The Mössbauer signal from 193Ir nuclei in Cs2Rb3IrO6 (C2/m) was studied in r2SCAN, where its δ(Ir) relative to metallic Ir equals 1.34 mm/s.
Within r2SCAN, Sr2Pd15Au2 (R-3m) is found to have a lightness (L*) of 80, a color coordinate a* of 1, a b* (CIELAB color) of 5 and a CIELAB chroma C* of 5.